First-principles data

[r2SCAN+rVV10] freestanding (101)-oriented nonpolar Pbcn HfO2 thin film with a thickness of 8 cation layers, indexed with a = 4.9 Å, b = 5.7 Å, c = 5.2 Å, coverage of 3 H2O per 41 Å² on each surface (remark: not checked against measurements): separation of cation layers 1 and 2 (layer 1 outermost, mean of the two faces) = 1.837 Å, separation of cation layers 2 and 3 (layer 1 outermost, mean of the two faces) = 1.769 Å, separation of cation layers 3 and 4 (layer 1 outermost, mean of the two faces) = 1.790 Å, separation of cation layers 4 and 5 (layer 1 outermost, mean of the two faces) = 1.779 Å
[r2SCAN+rVV10] vacuum-separated ZrO2 (101) slab containing 8 cation planes and constructed from the tetragonal structure (space group P42/nmc), indexed with a = 3.6 Å, b = 3.6 Å, c = 5.2 Å, coverage of 4 H2O per 45 Å² on each surface (remark: not checked against measurements): separation of cation layers 1 and 2 (layer 1 outermost, mean of the two faces) = 2.992 Å, separation of cation layers 2 and 3 (layer 1 outermost, mean of the two faces) = 2.970 Å, separation of cation layers 3 and 4 (layer 1 outermost, mean of the two faces) = 2.965 Å, separation of cation layers 4 and 5 (layer 1 outermost, mean of the two faces) = 2.965 Å
[r2SCAN+rVV10] vacuum-separated Hf0.5Zr0.5O2 (110) slab containing 6 cation planes and constructed from the tetragonal structure (space group P42/nmc), indexing cell: 3.6 × 3.6 × 5.2 Å, cation order: alternating Hf/Zr planes, HCl coverage: 2 per 26 Å² cell on each face (remark: not checked against measurements; it may have no barrier to the lower form; only metastable): separation of cation layers 1 and 2 (layer 1 outermost, mean of the two faces) = 2.508 Å, separation of cation layers 2 and 3 (layer 1 outermost, mean of the two faces) = 2.558 Å, separation of cation layers 3 and 4 (layer 1 outermost, mean of the two faces) = 2.536 Å
[r2SCAN+rVV10] a free-standing (100) film of 8 cation layers cut from anatase (I41/amd) TiO2, at -2% biaxial strain, bare (remark: not checked against measurements): separation of cation layers 1 and 2 (layer 1 outermost, mean of the two faces) = 1.677 Å, separation of cation layers 2 and 3 (layer 1 outermost, mean of the two faces) = 2.100 Å, separation of cation layers 3 and 4 (layer 1 outermost, mean of the two faces) = 1.794 Å, separation of cation layers 4 and 5 (layer 1 outermost, mean of the two faces) = 2.029 Å